DFT results

B3LYP run on Er in P63/mmc (remark: 4f moments left out) finished: Er spin magnetic moment ms = 0.35 Bohr magnetons [measured: ordered moment 9 μB (hcp, for Er, neutron diffraction)]